Calculated properties

crystal & symmetry & theory & calculated band gap [eV] \\
\hline
BN2Sc & P3m1, #156 & GGA-PBEsol & 1.91 \\